HSE run on AlN in Fm-3m, -3% uniaxial strain along [110] finished: computed band gap = 6.02 eV [expt.: unstrained AlN (2H, P63mc): band gap = 6.05 eV (direct)]